Computed values

am-SiO2 with a surface OH concentration of 4.1 per nm², C atom (in C7H6O; bonded to H, O and C, and to O of the surface) of reacted benzaldehyde (inserted into a surface Si-O bond), 0.69 nm⁻² coverage by r²SCAN on r²SCAN+rVV10 geometries (remark: one small patch, and a learned potential made the glass; the surface is metastable, as it has a lower form; other products may be lower) → ground-state q_Bader(C) 1.03 e, Bader charge on C in the core-hole state, including the charge of the hole -0.06 e, Bader electrons gained by the adsorbate upon core-hole creation (overestimates the charge transfer) 0.62